Calculated properties

PbCdGeS4 (I-4) | DD-RSH-CAM with spin-orbit coupling | calculated DD-RSH-CAM minimum direct gap minus fundamental gap: 0.22 eV